Simulation summary

Q: What does transition-state theory on rev-vdW-DF2//r²SCAN+rVV10 give for the reaction O-H* + MoO2Cl2 → O-MoO2Cl* + HCl at a full inhibitor layer of butylphosphonic acid (bound by BuPO3H2 + OH* → PC4H10O3* + H2O; 3.4 per nm²), less one molecule per cell, on amorphous SiO2 with 4.1 OH per nm² (1.45 nm² cell, gas at 10 Pa) (remark: not checked against measurements; an unconfirmed saddle; one patch of a glass that a learned potential made; the separated products may be too high; the slab has a lower form; with estimated vibrations)?
A: The log10 of the net rate per site in s⁻¹, ignoring competing reactions (250 °C) is -1.1, the log10 of the net rate per site in s⁻¹, ignoring competing reactions (400 °C) is -0.9 and the log10 of the net rate per site in s⁻¹, ignoring competing reactions (550 °C) is -0.7.

Task: estimate the transition-state theory on r²SCAN+rVV10 result for the reaction CoCp(CO)2 → Co(CO)2* + C5H5* (CoCp(CO)2 = dicarbonyl(cyclopentadienyl)cobalt) on bare TiN(100) (1.16 nm² cell, gas at 10 Pa) (remark: this method missed its lab check on sticking probabilities; a higher saddle may lie on the way; a lower path may exist; the adsorbed molecule has a nearly broken bond; the product can fall back, so it assumes a further step that takes 1 s; the saddle may be that of another motion).
Answer: log10 of the net rate per site in s⁻¹, ignoring competing reactions (150 °C) -14.2, log10 of the net rate per site in s⁻¹, ignoring competing reactions (250 °C) -11.5, log10 of the net rate per site in s⁻¹, ignoring competing reactions (350 °C) -9.7 and log10 of the net rate per site in s⁻¹, ignoring competing reactions (450 °C) -8.3

Q: What does transition-state theory on ωB97M-V//r²SCAN+rVV10 give for the reaction Mo(cht)(CO)3 → Mo(cht)(CO)2* + CO (Mo(cht)(CO)3 = tricarbonyl(cycloheptatriene)molybdenum) at a full inhibitor layer of ethanol (bound by EtOH + OH* → C2H5O* + H2O; 5.4 per nm²), less one molecule per cell, on non-crystalline Al₂O₃ with 7.2 surface OH groups per square nanometer (1.11 nm² surface unit cell, gas-phase pressure of 10 Pa) (remark: not checked against measurements; a spectator ligand has slipped on or left its metal; from a constrained structure, not a true saddle; one patch of a glass that a learned potential made; the separated products may be too high; the slab has a lower form; with estimated vibrations)?
A: The log10 of the net rate per site in s⁻¹, ignoring competing reactions (150 °C) is -26.3, the log10 of the net rate per site in s⁻¹, ignoring competing reactions (250 °C) is -21.7 and the log10 of the net rate per site in s⁻¹, ignoring competing reactions (350 °C) is -18.5.

Q: What does transition-state theory on rev-vdW-DF2//r²SCAN+rVV10 give for the reaction [C8H17S]* + Ru(tmm)(CO)3 → [C8H17S]Ru(tmm)(CO)2* + CO (Ru(tmm)(CO)3 = tricarbonyl(trimethylenemethane)ruthenium) at a full inhibitor layer of 1-octanethiol (bound by OctSH → C8H17S* + ½ H2; 6.1 per nm²) on clean Cu(111) (1.48 nm² surface unit cell, gas-phase pressure of 10 Pa) (remark: not checked against measurements; from a constrained structure, not a true saddle; the final products' energy is unknown; with estimated vibrations)?
A: The log10 of the net rate per site in s⁻¹, ignoring competing reactions (150 °C) is -110.5, the log10 of the net rate per site in s⁻¹, ignoring competing reactions (250 °C) is -89.5 and the log10 of the net rate per site in s⁻¹, ignoring competing reactions (350 °C) is -75.2.

Task: estimate the transition-state theory on optB88-vdW//r²SCAN+rVV10 result for the reaction RuO4 → RuO4* (in which the surface's Si-N bond parts) at a full inhibitor layer of pivalic acid (bound by tBuCOOH + NH2* → C5H9O2* + NH3; 3.4 per nm²), less one molecule per cell, on non-crystalline Si₃N₄ with 4.3 surface NH₂ and 4.3 surface NH per square nanometer (1.16 nm² surface unit cell, gas-phase pressure of 10 Pa) (remark: not checked against measurements; from a constrained structure, not a true saddle; its edge-sharing tetrahedra may be unusually reactive; one patch of a glass that a learned potential made; the final products' energy is unknown; the slab has a lower form; with estimated vibrations).
Answer: log10 of the net rate per site in s⁻¹, ignoring competing reactions (150 °C) -68.7, log10 of the net rate per site in s⁻¹, ignoring competing reactions (250 °C) -55.4 and log10 of the net rate per site in s⁻¹, ignoring competing reactions (350 °C) -46.4

Task: estimate the transition-state theory on r²SCAN+rVV10 result for the reaction [CH2O]* + Mo(NtBu)2(NMe2)2 → NMe2* + [CH2O]Mo(NtBu)2(NMe2)* (Mo(NtBu)2(NMe2)2 = bis(tert-butylimido)bis(dimethylamido)molybdenum) at a full inhibitor layer of trimethoxy(propyl)silane (bound by Si(nPr)(OMe)3 → SiC5H13O2* + CH2O* + ½ H2; 2.0 per nm²), less one molecule per cell, on clean Mo(110) (1.54 nm² surface unit cell, gas-phase pressure of 10 Pa) (remark: not checked against measurements; the product can fall back, so it assumes a further step that takes 1 s; with estimated vibrations).
Answer: log10 of the net rate per site in s⁻¹, ignoring competing reactions (150 °C) -4.1, log10 of the net rate per site in s⁻¹, ignoring competing reactions (250 °C) -7.1 and log10 of the net rate per site in s⁻¹, ignoring competing reactions (350 °C) -9.0

Q: What does transition-state theory on r²SCAN+rVV10 give for the reaction [C6H5N]H* + HfCp2Me2 → [C6H5N]Hf(C5H5)2Me* + CH4 (HfCp2Me2 = bis(cyclopentadienyl)dimethylhafnium) at a full inhibitor layer of aniline (bound by aniline + OH* → C6H6N* + H2O; 4.2 per nm²), less one molecule per cell, on amorphous HfO2 with 6.7 OH per nm² (1.19 nm² cell, gas at 10 Pa) (remark: not checked against measurements; one patch of a glass that a learned potential made; with estimated vibrations)?
A: The log10 of the net rate per site in s⁻¹, ignoring competing reactions (150 °C) is -15.0, the log10 of the net rate per site in s⁻¹, ignoring competing reactions (250 °C) is -12.7 and the log10 of the net rate per site in s⁻¹, ignoring competing reactions (350 °C) is -11.2.

Q: What does transition-state theory on rev-vdW-DF2//r²SCAN+rVV10 give for the reaction MoO2Cl2 → MoO2Cl* + Cl* at a full inhibitor layer of trimethoxy(propyl)silane (bound by Si(nPr)(OMe)3 → SiC6H15O3* + ½ H2; 1.8 per nm²), less one molecule per cell, on bare Pt(111) (1.67 nm² cell, gas at 10 Pa) (remark: not checked against measurements; an unconfirmed saddle; the product can fall back, so it assumes a further step that takes 1 s; with estimated vibrations)?
A: The log10 of the net rate per site in s⁻¹, ignoring competing reactions (250 °C) is 3.2, the log10 of the net rate per site in s⁻¹, ignoring competing reactions (400 °C) is 0.2 and the log10 of the net rate per site in s⁻¹, ignoring competing reactions (550 °C) is -2.2.

Q: What does transition-state theory on optB88-vdW//r²SCAN+rVV10 give for the reaction Hf(NMe2)4 → Hf(NMe2)3* + NMe2* (Hf(NMe2)4 = tetrakis(dimethylamido)hafnium) at a full inhibitor layer of acetylacetone (enol) (bound by Hacac → C5H7O2* + ½ H2; 2.7 per nm²) on clean Co(0001) (1.47 nm² surface unit cell, gas-phase pressure of 10 Pa) (remark: not checked against measurements; a structure isn't fully relaxed; from a constrained structure, not a true saddle; the final products' energy is unknown; with estimated vibrations)?
A: The log10 of the net rate per site in s⁻¹, ignoring competing reactions (150 °C) is -39.1, the log10 of the net rate per site in s⁻¹, ignoring competing reactions (250 °C) is -32.6 and the log10 of the net rate per site in s⁻¹, ignoring competing reactions (350 °C) is -28.2.

Q: What does transition-state theory on rev-vdW-DF2//r²SCAN+rVV10 give for the reaction MoCl5 → MoCl4* + Cl* at a full inhibitor layer of butanal (bound by butanal → C4H7O* + ½ H2; 3.8 per nm²), less one molecule per cell, on clean Ru(0001) (1.57 nm² surface unit cell, gas-phase pressure of 10 Pa) (remark: not checked against measurements; from a constrained structure, not a true saddle; the inhibitors move aside, over an unknown barrier; the product can fall back, so it assumes a further step that takes 1 s; with estimated vibrations)?
A: The log10 of the net rate per site in s⁻¹, ignoring competing reactions (250 °C) is -0.5, the log10 of the net rate per site in s⁻¹, ignoring competing reactions (400 °C) is -0.3 and the log10 of the net rate per site in s⁻¹, ignoring competing reactions (550 °C) is -0.1.

Task: estimate the transition-state theory on r²SCAN+rVV10 result for the reaction Hf(NMe2)4 → Hf(NMe2)3* + NMe2* (Hf(NMe2)4 = tetrakis(dimethylamido)hafnium) at a full inhibitor layer of butanal (bound by butanal → C4H7O* + ½ H2; 4.0 per nm²), less one molecule per cell, on clean W(110) (1.48 nm² surface unit cell, gas-phase pressure of 10 Pa) (remark: not checked against measurements; the product can fall back, so it assumes a further step that takes 1 s; with estimated vibrations).
Answer: log10 of the net rate per site in s⁻¹, ignoring competing reactions (150 °C) -4.4, log10 of the net rate per site in s⁻¹, ignoring competing reactions (250 °C) -7.4 and log10 of the net rate per site in s⁻¹, ignoring competing reactions (350 °C) -9.3

Q: What does transition-state theory on HSE06-D3(BJ)//r²SCAN+rVV10 give for the reaction [C4H9S]* + MoCl5 → Cl* + [C4H9S]MoCl4 at a full inhibitor layer of butanethiol (bound by BuSH + OH* → C4H9S* + H2O; 5.6 per nm²), less one molecule per cell, on Cu₂O(100) with 5.6×10¹⁴ cm⁻² bridging OH (copper native oxide model) (1.43 nm² surface unit cell, gas-phase pressure of 10 Pa) (remark: not checked against measurements; from a constrained structure, not a true saddle; its electronic state is in doubt; the products lie above the transition state; with estimated vibrations)?
A: The log10 of the net rate per site in s⁻¹, ignoring competing reactions (250 °C) is -0.4, the log10 of the net rate per site in s⁻¹, ignoring competing reactions (400 °C) is 0.5 and the log10 of the net rate per site in s⁻¹, ignoring competing reactions (550 °C) is 0.2.

Q: What does transition-state theory on HSE06-D3(BJ)//r²SCAN+rVV10 give for the reaction MoO2Br2 → MoO2Br* + Br* on hydroxylated monoclinic ZrO₂ (1̄11) surface with a bridging OH density of 4.5 nm⁻² (1.33 nm² surface unit cell, gas-phase pressure of 10 Pa) (remark: r2SCAN+rVV10 missed its lab check on sticking probabilities; an approximate top, which may be no true saddle; an unconfirmed saddle; includes a rearrangement of the surface; the adsorbed molecule has a nearly broken bond; the product can fall back, so it assumes a further step that takes 1 s; with estimated vibrations)?
A: The log10 of the net rate per site in s⁻¹, ignoring competing reactions (150 °C) is -0.9, the log10 of the net rate per site in s⁻¹, ignoring competing reactions (250 °C) is -0.8, the log10 of the net rate per site in s⁻¹, ignoring competing reactions (350 °C) is -0.7 and the log10 of the net rate per site in s⁻¹, ignoring competing reactions (450 °C) is -0.7.